Computed values

formula  space group  case  theory  remark  activation energy for diffusion with a frozen-in vacancy concentration [eV]
ScAl  Pm-3m  Mo migration by the vacancy mechanism, starting from Mo on Sc's site and a vacancy of Sc, whose lowest pair has Mo moved to Al's site  optB86b-vdW on r²SCAN geometries  the same calculation in r2SCAN missed its lab check; the whole cell distorts, so it may depend on the cell's size  1.31
TaB2  P6/mmm  Zr migration by the vacancy mechanism, on Ta's site, paired with a vacancy of Ta  RPBE on r²SCAN geometries  the same calculation in r2SCAN missed its lab check  6.08
RuTi  Pm-3m, cubic  sodium diffusing by the vacancy mechanism, on Ru's site, paired with a vacancy of Ru  RPBE on r²SCAN geometries  the same calculation in r2SCAN missed its lab check; an upper bound  3.69
Nb4N3  I4/mmm, tetragonal  cadmium diffusing by the vacancy mechanism, on Nb's site, paired with a vacancy of Nb  PBEsol on r²SCAN geometries  the same calculation in r2SCAN missed its lab check  3.26
ZrC  Fm-3m, cubic  gold diffusing by the vacancy mechanism, on C's site, paired with a vacancy of C  optB86b-vdW on r²SCAN geometries  the same calculation in r2SCAN missed its lab check  3.35